{"compound": "C5H6ClN3O", "space_group": "P21/c, monoclinic", "method": "HSE06", "computed minimum vertical gap between the valence and conduction bands [eV]": 4.45, "computed Eg (with SOC) [eV]": 4.43}
{"compound": "TlBiMnF6", "space_group": "P-31c, trigonal", "method": "r2SCAN+U", "principal EFG component Vzz at the Tl site [×10²¹ V/m²]": -0.34, "ηQ(Tl)": 0.00, "principal EFG component Vzz at the Bi site [×10²¹ V/m²]": 12.4, "ηQ(Bi)": 0.00, "Bi NQCC (absolute value) [MHz]": 126, "highest-frequency Bi NQR line [MHz]": 21.1}